{"formula": "pyrochlore Cd₂Sb₂O₇", "xc": "r²SCAN", "calculated E_gap [eV]": 1.3}
{"formula": "Mg₃Cu₃In", "sg": "R3̄m", "xc": "HISS", "calculated E_gap [eV]": 0.0}
{"formula": "Ba₂OsH₆", "sg": "Fm3̄m", "xc": "evGW@r²SCAN", "calculated E_gap [eV]": 3.7}
{"formula": "MgIn₂Se₄", "sg": "I4̄2m", "xc": "GW (G₀W₀@HSE06)", "calculated E_gap [eV]": 2.4}